{"formula": "Pd3Au2In3", "sg": "P63/mcm, no. 193", "xc": "r²SCAN", "electric field gradient Vzz at Pd [×10²¹ V/m²]": -3.19, "asymmetry parameter of the electric field gradient at Pd": 0.35, "Pd NQCC (absolute value) [MHz]": 50.8, "highest zero-field quadrupole resonance frequency of the Pd nuclei [MHz]": 14.9, "electric field gradient Vzz at In [×10²¹ V/m²]": -11.3, "asymmetry parameter of the electric field gradient at In": 0.29}